{"formula": "Cs2Ge3I8", "sg": "C2/m", "xc": "r2SCAN+rVV10", "E_above_hull [meV/atom]": 68, "cohesive energy [eV per atom]": 2.67, "mass density [g/cm^3]": 4.27, "formation enthalpy with spin-orbit coupling [eV per atom]": -0.708}
{"formula": "Ti4Ru5Ga", "sg": "P4/mmm", "xc": "DFT-r2SCAN", "remark": "metallic, and in good metals electrons carry most of the heat", "K/μ": 1.99, "longitudinal sound velocity vL [km/s]": 6.55, "transverse elastic wave velocity vt [km/s]": 3.59, "mean sound velocity vm [km/s]": 4.00, "ΘD [K]": 492, "minimal lattice thermal conductivity (k_min) [W/m·K]": 1.3}
{"formula": "Fe2PdPt3", "sg": "Fddd", "xc": "DFT-r2SCAN", "iron site moment [Bohr magnetons]": 3.40, "palladium site moment [Bohr magnetons]": 0.25}
{"formula": "Na6Ni3MnSb2O12", "sg": "P2", "xc": "r2SCAN+U", "effective valence band density of states (300 K) [per cm³]": 6.6e+20, "spacing between the uppermost valence band and the next one of like spin [eV]": 0.00, "E_VBM − E_VBM(opposite spin) [eV]": 1.20}